* ZnInGaO$_{4}$ (indium gallium zinc oxide) (space group R3m, No. 160), fluorine in an interstitial position, ordered model, q = -1, n$_{def}$ = 1×10²⁰ cm⁻³, without phonon-carrier scattering: PBEsol (partly with r2SCAN force constants) + T-matrix and Boltzmann transport (remark: the same calculation in r2SCAN missed its lab check on dopants that give free carriers; the defect's scattering is probably a little low; the real, disordered material conducts heat much less well) average phonon-defect scattering rate at 1 THz 0.55 ns⁻¹, average phonon-defect scattering rate at 1.5 THz 3.3 ns⁻¹